Simulation summary

## Ta2NbCN2 (Pm), +1.5% shear, axes [100] and [010]
GGA-PBEsol results
density of states within about 0.2 eV of the Fermi energy: 0.228 states/eV per atom
strain energy per atom: 1.220 meV/atom
shear stress σ_s: 2.287 GPa

## CdAu2Al (Cm)
r²SCAN results
density of states within about 0.2 eV of the Fermi energy: 0.239 states/eV per atom
average band velocity magnitude at E_F: 10.95 10⁵ m/s
unscreened plasma energy averaged over polarisation directions: 7.118 eV
ρ_0λ averaged over transport directions: 12.34 10⁻¹⁶ Ω m²

## HfZrMoAu (P4mm), lattice parameters set to HfZrMoRh values
GGA-PBEsol results
density of states within about 0.2 eV of the Fermi energy: 0.742 states/eV per atom
average band velocity magnitude at E_F: 4.306 10⁵ m/s
unscreened plasma energy averaged over polarisation directions: 5.054 eV
free-carrier plasma energy in the ab plane: 4.959 eV
Drude plasma frequency for light polarized along c: 5.239 eV
ρ_0λ averaged over transport directions: 9.954 10⁻¹⁶ Ω m²

## Hf2W3Mn (R-3m)
AM05 results
density of states within about 0.2 eV of the Fermi energy: 0.568 states/eV per atom